With r²SCAN with HSE06 band edges, we obtain for F on O's site in Ag2CO3 in P21/m (site 4f at 0.29 0.63 0.41, in equilibrium with the phases into which the crystal would decompose) (remark: further charges may be stable) a formation energy with the Fermi level at midgap of 1.70 eV.
Calculations on orthorhombic Y3GaO6 in Cmc21 with r²SCAN yield an enthalpy of formation of -3.45 eV/atom.
Calculations on migration of the Cu vacancy in CuAu-ordered CuAlSe2 in P-4m2 (ion charge: 1, path: the easiest) with r²SCAN+rVV10 on a learned potential's paths yield an activation barrier for hopping of 0.62 eV.
With r²SCAN, we obtain for Ni migration by the vacancy mechanism in W in Im-3m (bcc, on W's site, paired with a vacancy of W) a migration barrier in all three dimensions of 1.78 eV, a max. E_TS over solute jumps of 0.87 eV, an E_a for diffusion of 5.16 eV, a vacancy formation energy (VFE) of 3.67 eV and a dopant–vacancy binding energy (positive for a bound pair) of 0.29 eV.